Simulation summary

## monoclinic SiGe5N8 in Pm, neutral Ge vacancy (site 3 of 5), 28 atoms per supercell
r²SCAN results
total spin moment ms of the cell: 4 μ_B

## hexagonal Bi2Ge3O9 in P6_3/m, Ir on the Ge site, on 1 of 6 sublattice sites
r²SCAN results
total spin moment ms of the cell: 1 μ_B
maximum local spin moment: 0.428 μ_B

## K2AuAgO4 in Amm2, neutral Au vacancy, 32-atom cell
r2SCAN+D3(BJ) results
remark: doubtful: it relaxed to a cell whose proportions differ from the given one's by over 8%
total spin moment ms of the cell: 3 μ_B
maximum local spin moment: 0.730 μ_B

## trigonal RbAg3CdC6N6 in P312, neutral N vacancy, 34 atoms per supercell
GGA-PBEsol results
total spin moment ms of the cell: 1 μ_B
maximum local spin moment: 0.547 μ_B

## cubic CaPd3S4 in Pm-3n, P on the S site, on 1 of 16 sublattice sites
GGA-PBEsol results
remark: doubtful: the moment doesn't fit the electron count, so bands are partly filled on this k-mesh
total spin moment ms of the cell: 0.778 μ_B
maximum local spin moment: 0.256 μ_B

## chalcopyrite ZnSnAs2 in I-42d, Ta substituting for Sn, 1 in 8
AM05 results
total spin moment ms of the cell: 0.926 μ_B
maximum local spin moment: 0.452 μ_B

## Ga7As5Sb2 in Imm2, neutral As vacancy (site 1 of 3), 28-atom cell
r²SCAN results
remark: doubtful
total spin moment ms of the cell: 0.111 μ_B
maximum local spin moment: 0.018 μ_B

## rhombohedral MgFeC2O6 in R-3, Cd on the Fe site, on 1 of 4 sublattice sites
HSE12 results
total spin moment ms of the cell: 12 μ_B
maximum local spin moment: 3.672 μ_B

## Mg3ZnGe2O8 in R-3m, Sb substituting for Ge, 1 in 4
r²SCAN results
total spin moment ms of the cell: 0.905 μ_B
maximum local spin moment: 0.183 μ_B

## Ti2SnPtS8 in P3m1, neutral Sn-on-S antisite (site 5 of 8), 36-atom cell
HSE results
remark: doubtful
total spin moment ms of the cell: 0.500 μ_B
maximum local spin moment: 0.152 μ_B

## triclinic HgAl2SeTe3 in P1, neutral Al vacancy (site 1 of 2), 35 atoms per supercell
HSE results
total spin moment ms of the cell: 1 μ_B
maximum local spin moment: 0.333 μ_B

## rhombohedral Mn2Cr3GaS8 in R-3m, neutral Cr-on-Mn antisite, 28 atoms per supercell
BLYP results
total spin moment ms of the cell: 0.999 μ_B
maximum local spin moment: 3.892 μ_B

## In8P5As3 in P3m1, neutral In vacancy (site 3 of 8), 48-atom cell
r2SCAN+D3(BJ) results
remark: doubtful: the moment doesn't fit the electron count, so bands are partly filled on this k-mesh
total spin moment ms of the cell: 1.22 μ_B
maximum local spin moment: 0.487 μ_B

## InGa2Al4P7 in Imm2, neutral Ga-on-P antisite (site 2 of 7), 28-atom cell
TASK results
remark: doubtful: the moment doesn't fit the electron count, so bands are partly filled on this k-mesh
total spin moment ms of the cell: 1 μ_B
maximum local spin moment: 0.229 μ_B

## Heusler Co2MnGa in Fm-3m, Au substituting for Mn, 1 in 8
r²SCAN results
remark: doubtful
total spin moment ms of the cell: 35.66 μ_B

## Zn2TiO4 in P4322, Bi substituting for Zn (6-fold site), 1 in 8
GGA-PBEsol results
remark: doubtful
total spin moment ms of the cell: 0.497 μ_B
maximum local spin moment: 0.114 μ_B

## delafossite AgInO2, Rh on the Ag site, on 1 of 7 sublattice sites
TASK results
total spin moment ms of the cell: 2 μ_B
maximum local spin moment: 1.752 μ_B

## orthorhombic PbSnS3 in Pnma, Bi on the Sn site, on 1 of 8 sublattice sites
rVV10 results
remark: doubtful: the moment doesn't fit the electron count, so bands are partly filled on this k-mesh
total spin moment ms of the cell: 0.583 μ_B
maximum local spin moment: 0.067 μ_B

## Ga2SeS in P-6m2, Hg substituting for Ga (site 2 of 4), 1 in 24
HSE12 results
remark: doubtful
total spin moment ms of the cell: 1 μ_B

## In3Al2AsSb4 in Imm2, neutral Sb vacancy (site 3 of 4), 30-atom cell
r²SCAN results
remark: doubtful: the moment doesn't fit the electron count, so bands are partly filled on this k-mesh
total spin moment ms of the cell: 0.531 μ_B
maximum local spin moment: 0.075 μ_B

## monoclinic Cd3In2GeO8 in Cm, neutral Cd-on-In antisite (6-fold site), 28 atoms per supercell
TASK results
total spin moment ms of the cell: 1 μ_B
maximum local spin moment: 0.161 μ_B

## orthorhombic In2TiO5 in Cmcm, neutral Ti vacancy, 32 atoms per supercell
LDA results
total spin moment ms of the cell: 2 μ_B
maximum local spin moment: 0.729 μ_B

## KNaLaNbO5 in P4/nmm, Mo substituting for Nb, 1 in 4
r2SCAN+D3(BJ)-ATM results
total spin moment ms of the cell: 1 μ_B

## orthorhombic TiGeO4 in Cmmm, neutral H interstitial, 24 atoms per supercell
r²SCAN results
remark: doubtful
total spin moment ms of the cell: 0.969 μ_B
maximum local spin moment: 0.324 μ_B